DFT results

When a bilayer of GaSe-type Ga2SSe (Se-Ga-Ga-S from the bottom) on ZrS2 in AbC AccA stacking (sites lettered from the bottom, anions in capitals, strained to a common lattice) is calculated with LDA (remark: not checked against measurements), the interlayer spacing between the facing atomic planes is 2.919 Å, the electrostatic potential step (vacuum above minus below) is -77.7 mV, the interlayer shear mode of rigid layers is 18.4 cm-1 and the interlayer breathing mode of rigid layers is 37.7 cm-1.